* SrMg₆In₂ intermetallic (P4/mmm, No. 123): DFT (r2SCAN) spectral reflectance R(λ) at 450 nm 74 %, spectral reflectance R(λ) at 550 nm 75 %, spectral reflectance R(λ) at 633 nm 75 %, spectral reflectance R(λ) at 650 nm 75 %
* MgZr2In5 (Pbam): DFT (r2SCAN) spectral reflectance R(λ) at 450 nm 55 %, spectral reflectance R(λ) at 550 nm 57 %, spectral reflectance R(λ) at 633 nm 53 %, spectral reflectance R(λ) at 650 nm 52 %
* Ti3Nb2Rh (Cmmm): DFT (r2SCAN) spectral reflectance R(λ) at 450 nm 56 %, spectral reflectance R(λ) at 550 nm 61 %, spectral reflectance R(λ) at 633 nm 62 %, spectral reflectance R(λ) at 650 nm 62 %
* Y₅GeBi₄ (I4/m, No. 87): r2SCAN+rVV10 spectral reflectance R(λ) at 450 nm 36 %, spectral reflectance R(λ) at 550 nm 33 %, spectral reflectance R(λ) at 633 nm 34 %, spectral reflectance R(λ) at 650 nm 34 %
* ScZr2Zn (I4/mmm): DFT (r2SCAN) spectral reflectance R(λ) at 450 nm 51 %, spectral reflectance R(λ) at 550 nm 50 %, spectral reflectance R(λ) at 633 nm 57 %, spectral reflectance R(λ) at 650 nm 58 %
* Sc5Ag4Ga (P4/mmm): DFT (r2SCAN) spectral reflectance R(λ) at 450 nm 40 %, spectral reflectance R(λ) at 550 nm 40 %, spectral reflectance R(λ) at 633 nm 49 %, spectral reflectance R(λ) at 650 nm 50 %
* Y₈AsTe₄S₃ (R3̄m, No. 166): r2SCAN+rVV10 spectral reflectance R(λ) at 450 nm 24 %, spectral reflectance R(λ) at 550 nm 36 %, spectral reflectance R(λ) at 633 nm 43 %, spectral reflectance R(λ) at 650 nm 43 %
* La₃Cu₃Ga₂ intermetallic (Cmcm, No. 63): DFT (r2SCAN) spectral reflectance R(λ) at 450 nm 55 %, spectral reflectance R(λ) at 550 nm 57 %, spectral reflectance R(λ) at 633 nm 58 %, spectral reflectance R(λ) at 650 nm 58 %